Q: What does r²SCAN on HSE06 geometries give for Mg on Si's site next to Ti on Si's site in 4H-SiC (P63mc) (4H polytype, charge -1, spin 1/2, on the quasi-cubic site of Si and the quasi-cubic site of Si, about C1 symmetry, nucleus: Mg with 4 C at 2.07 to 2.18 Å, part of the defect, 2.18 Å from the atom with the most spin)?
A: The ²⁵Mg quadrupolar coupling constant CQ is 14.6 MHz and the ∫(ρ↑ − ρ↓) dV over the atom's Voronoi cell is 0.050 electrons.

Q: What does r2SCAN give for oxygen vacancy near the interface of silicon (001) with HfO2 (in amorphous HfO2, 6.5 Å from interface 1, where the upper (001) face of Si meets HfO2) (remark: one site in one model; shallow levels aren't counted; a lower structure may be missing)?
A: The thermodynamically stable charge state with the Fermi level at the Si valence band maximum is 2 e and the stable charge state at the Si CBM is 1 e.

Task: estimate the r²SCAN with a full core hole result for an O atom (neighbours Zn at 1.95 Å (which has 4 O), Zn at 2.03 Å (4 O), In at 2.06 Å (6 O), Zn at 2.26 Å (5 O)) in amorphous In-Zn oxide (In:Zn = 1:2) (defect-free, quenched sample 7, 1 eV broadening, energy scale calibrated to ZnO's measured peak) (remark: such values missed their lab check; a learned potential made the glass).
Answer: O K-edge absorption onset at a cross section of 0.25 Mb 531.35 eV, absorption-weighted mean photon energy ⟨E⟩ at the O K edge from 528 to 548 eV 538.72 eV, E_peak (O K-edge XAS, peak 1 of 3) 533.1 eV, energy of the 2nd of 3 maxima in the oxygen K-edge X-ray absorption spectrum 541.9 eV and oxygen K-edge NEXAFS peak position (3rd peak out of 3) 546.6 eV

Q: What does HSE06 give for a Ga atom (bonded to 3 N at 1.97 to 2.10 Å and 1 Ga at 2.67 Å; 1.8 Å from the defect's centre; 6.4 Å into the GaN from the interface at the Ga face (0001) of GaN) at an N vacancy (charge -1; 6.2 Å into the GaN from the interface at the N face (000-1) of GaN) in a stack of pseudomorphic Al0.25Ga0.75N/GaN(0001) (remark: one small model of the interface; the alloy is an ordered stand-in)?
A: The ground-state intrinsic atomic orbital charge q_IAO of Ga is 0.55 e.

Q: What does B2GP-PLYP-D3(BJ)//ωB97X-D3(BJ) give for the gas-phase ion-pair formation e⁻ + TiCl(NMe2)2 → TiCl(NMe2)⁻ + NMe2⁺ (rearranged) + e⁻ (remark: not checked against measurements; a ground state's spin is unsure; spin-contaminated)?
A: The thermochemical onset at 0 K is 8.82 eV.

Q: What does r²SCAN ΔSCF give for an O atom (bonded to 2 Zr at 2.02 to 2.20 Å and 1 W at 2.09 Å; 2.4 Å from the defect's centre; 1.8 Å into the orthorhombic Hf0.5Zr0.5O2 from the electrode's outer plane that the polarization points towards) at F on O's site (2.4 Å into the orthorhombic Hf0.5Zr0.5O2 from the electrode's outer plane that the polarization points towards) in a stack of slab of orthorhombic Hf0.5Zr0.5O2 between the (001) faces of two tungsten electrodes, with a further 6.0 O atoms per square nanometre (remark: atoms' shifts narrowly missed their lab check; one small model of the interface; the stack has a lower, rebuilt form; the oxide's binding energies are probably too high)?
A: The Fermi-level-referenced O 1s binding energy (calibrated with one measured line) is 530.28 eV.

Q: What does r2SCAN give for an O atom (bonded to 3 In and 1 Zn; 3.15 Å from the defect) at interstitial H (charge -1; as a hydroxyl; nearest metals Zn at 2.3 Å, In at 2.6 Å, In at 2.6 Å, Zn at 2.9 Å and In at 3.0 Å) in amorphous In-Ga-Zn-O (In:Ga:Zn = 4:1:1) (remark: such values missed their lab check; a learned potential made the glass; it may ionize in a larger cell; metals trap two of the electrons, and in HSE06 such forms are almost never as stable as charge +1)?
A: The ¹⁷O quadrupole coupling C_Q (eQV_zz/h) is -2.15 MHz and the electric field gradient asymmetry parameter is 0.23.

Task: estimate the r²SCAN+rVV10 result for the band of the W-F stretch of F bonded to W (the highest in wavenumber of 3 such; one mode per cell) at the reacting site before the step O-WF5* + H2O → O-WF4(OH)* + HF (earlier: WF6 binds at O-H and loses F as HF) on a-InGaZnO4 (6.9 OH/nm²) (simulation cell of 1.2 nm²) (remark: one small patch, and a learned potential made the glass).
Answer: average bond length for the stretching mode 1.863 angstrom and Cartesian interatomic force constant along the bond 24.6 eV/Å²

Q: What does DD-r²SCAN give for a Rh dopant on a Ga site (Rh(Ga)) in zinc blende gallium phosphide (F-43m, cubic) (most stable configuration of each charge state) (remark: the spin is unsure; not checked against measurements)?
A: The (1+/0) donor level above the valence band is 0.59 eV, the pressure coefficient of ε(+1/0) − EV is -15 meV/GPa and the d[EC − ε(+1/0)]/dP is -3 meV/GPa.

Q: What does r²SCAN+rVV10 give for the ligand transfer F* + AlCl(CH3)2 → CH3* + AlFCl(CH3), which hands CH3 to a top Mg atom (originally bonded to 5 F; already with 1 CH3 in place of as many F) on MgF2(110) facet (cell area 1.58 nm²) (remark: not checked against measurements; the ligand ends on another atom)?
A: The ΔEr from isolated reactants to desorbed products is 1.03 eV.

Q: What does r²SCAN-D4//ωB97X-D3(BJ) give for the gas-phase proton-transfer reaction RuOF3I + HI → RuOF2I2 + HF (remark: the same calculation in ωB97M-V missed its lab check on activation energies)?
A: The activation enthalpy at 298 K relative to the separated reactants on the singlet surface is 12.8 kJ/mol.

Q: What does HISS give for a Si dangling bond (backed by three Si) with added S near the interface of SiO2 on Si0.75Ge0.25(001) strained to Si (located in Si0.75Ge0.25, interface 2 at a distance of 0.8 Å) (remark: one site in one model; a lower structure may be missing; the passivant also bonds to other atoms; the defect moves or rebonds away from this site; a nearby site is lower; the same calculation in HSE06 missed its lab check)?
A: The +1/0 trap level above the Si0.75Ge0.25 valence band edge is 0.38 eV.

Task: estimate the RPBE on rescaled rev-vdW-DF2 geometries result for outward migration of atomic carbon at the silicon-terminated (110) surface of Mo3Si (1.5 C nm⁻², initial state: lowest-energy site 2.15–4.3 Å deep, final state: lowest-energy site ≤ 2.15 Å deep) (remark: not checked against measurements; not the effective barrier, as the route passes a lower minimum that would trap the atom).
Answer: ETS − EIS without zero-point energy 0.32 eV

Q: What does r²SCAN molecular dynamics give for the recoil ejection of Ru from the surface of clean (10-10)-oriented ruthenium surface (kick at 50° to the outward normal, random open azimuth, to the outermost Ru (tied to the surface by 8 Ru-Ru bonds), 0.92 nm² in-plane cell, 0 K) (remark: not checked against measurements; r2SCAN probably overstates the slab's magnetism)?
A: The estimated outward kinetic energy of the ejected Ru atom after a recoil of 17.2 eV is 0.30 eV.

Q: What does dielectric-dependent range-separated hybrid r²SCAN give for Fe_Zr defect in a free-standing 1T-ZrS2 monolayer (remark: the defect holds the carrier little better than the perfect sheet does; such values missed their lab check)?
A: The (2+/1+) double donor level above the valence band is 0.15 eV, the (2+/1+) double donor level below the conduction band is 2.70 eV and the absolute (+2/+1) transition level (vacuum level = 0) is -7.35 eV.

Q: What does HSE06 give for N on O's site next to interstitial Cu in monoclinic HfO2 (P21/c) (charge -1, spin 1/2, on the O site with 4 Hf at a mean 2.20 Å, about C1 symmetry, nucleus: Cu with 3 O at 1.97 to 2.24 Å, 1 N at 2.11 Å and 6 Hf at 2.63 to 2.82 Å, part of the defect and with the most spin) (remark: transition-metal guests' couplings missed their lab check; this charge is never the stable one)?
A: The smallest-magnitude principal value of the ⁶³Cu hyperfine tensor is 1598 MHz, the ⁶³Cu principal hyperfine coupling constant (intermediate in magnitude) is 1646 MHz, the principal copper-63 hyperfine component of greatest magnitude is 1764 MHz and the core-shell contribution to the ⁶³Cu isotropic HFCC is 6.95 MHz.